{"compound": "Al2Cu6CoRu3", "space_group": "Cm, monoclinic", "system": "+1.5% uniaxial strain along [010]", "method": "PET-OMat-S (machine-learned potential)", "total energy per atom referenced to zero strain [meV/atom]": 0.168, "uniaxial stress σ (positive in tension) [GPa]": 0.402}
{"compound": "Te2PtS6", "space_group": "C2/m", "system": "+1.5% uniaxial strain along [010]", "method": "optPBE-vdW", "total energy per atom referenced to zero strain [meV/atom]": 1.536, "uniaxial stress σ (positive in tension) [GPa]": 1.365}
{"compound": "WMoO6", "space_group": "P4mm, tetragonal", "system": "-3% biaxial strain in the (001) plane", "method": "PBEsol", "total energy per atom referenced to zero strain [meV/atom]": 32.33, "avg. in-plane stress (+ = tension) [GPa]": -11.54}
{"compound": "Hg5Cu4Mn", "space_group": "P4/mmm, tetragonal", "system": "+2.4% biaxial strain in the (001) plane", "method": "MACE-MPA-0 (machine-learned potential)", "total energy per atom referenced to zero strain [meV/atom]": 1.152, "avg. in-plane stress (+ = tension) [GPa]": 0.497}
{"compound": "L12 Pd3Sn", "space_group": "Pm-3m", "system": "-3% biaxial strain in the (001) plane, other dimensions held", "method": "PBEsol", "total energy per atom referenced to zero strain [meV/atom]": 38.11, "avg. in-plane stress (+ = tension) [GPa]": -14.10}
{"compound": "Sn2Mn3", "space_group": "Pnma, orthorhombic", "system": "+5.4% shear strain between [100] and [010]", "method": "HSE06", "remark": "doubtful", "total energy per atom referenced to zero strain [meV/atom]": 6.956, "σ_shear [GPa]": 2.042}
{"compound": "CaSrTe4", "space_group": "P4/nbm, tetragonal", "system": "+1.6% uniaxial strain along [110]", "method": "PET-OMat-S (machine-learned potential)", "total energy per atom referenced to zero strain [meV/atom]": 2.132, "uniaxial stress σ (positive in tension) [GPa]": 1.256}
{"compound": "copper(I) tetracyanoborate (CuBC4N4)", "space_group": "P-43m, cubic", "system": "-2% biaxial strain in the (110) plane", "method": "TM", "total energy per atom referenced to zero strain [meV/atom]": 1.442, "avg. in-plane stress (+ = tension) [GPa]": -0.679}
{"compound": "Rh3IrCaSr", "space_group": "R3m, rhombohedral", "system": "+3% biaxial strain in the (11-20) plane, other dimensions held", "method": "PET-MAD-S 1.6 (machine-learned potential)", "total energy per atom referenced to zero strain [meV/atom]": 28.63, "avg. in-plane stress (+ = tension) [GPa]": 7.629}
{"compound": "Bi3InAg2", "space_group": "Amm2, orthorhombic", "system": "+1% biaxial strain in the (001) plane", "method": "PET-OMat-S (machine-learned potential)", "remark": "doubtful: it relaxed to a cell whose proportions differ from the given one's by over 8%", "total energy per atom referenced to zero strain [meV/atom]": 1.812, "avg. in-plane stress (+ = tension) [GPa]": 1.002}
{"compound": "Mg6Cd2S5Te3", "space_group": "P3m1, trigonal", "system": "-0.5% biaxial strain in the (0001) plane", "method": "SevenNet-0 (machine-learned potential)", "total energy per atom referenced to zero strain [meV/atom]": 0.336, "avg. in-plane stress (+ = tension) [GPa]": -0.388}
{"compound": "PtZr3Hf3Sb2", "space_group": "P-62m, hexagonal", "system": "+1% biaxial strain in the (0001) plane", "method": "PET-OMat-S (machine-learned potential)", "total energy per atom referenced to zero strain [meV/atom]": 1.455, "avg. in-plane stress (+ = tension) [GPa]": 1.164}
{"compound": "In2Sc2YN5", "space_group": "R3m, rhombohedral", "system": "+1.5% uniaxial strain along [0001]", "method": "MACE-MPA-0 (machine-learned potential)", "total energy per atom referenced to zero strain [meV/atom]": 2.781, "uniaxial stress σ (positive in tension) [GPa]": 4.656}
{"compound": "zirconium orthogermanate (ZrGeO4)", "space_group": "I41/a, tetragonal", "system": "-0.5% biaxial strain in the (001) plane", "method": "r2SCAN", "total energy per atom referenced to zero strain [meV/atom]": 0.904, "avg. in-plane stress (+ = tension) [GPa]": -2.406}
{"compound": "Al5InP2As4", "space_group": "P3m1, trigonal", "system": "-1.5% biaxial strain in the (0001) plane, other dimensions held", "method": "SevenNet-0 (machine-learned potential)", "total energy per atom referenced to zero strain [meV/atom]": 5.723, "avg. in-plane stress (+ = tension) [GPa]": -2.682}
{"compound": "CoErC", "space_group": "P42/mmc, tetragonal", "system": "+1.6% uniaxial strain along [100]", "method": "MACE-MPA-0 (machine-learned potential)", "total energy per atom referenced to zero strain [meV/atom]": 3.675, "uniaxial stress σ (positive in tension) [GPa]": 4.926}